Crystal, Symmetry, Functional, ρλ along the worst axis [×10⁻¹⁶ Ω m²]
Ga4La3Mg7, C2/m, r2SCAN, 50.4
Au6Hf2Zr, C2/m, r2SCAN, 25.4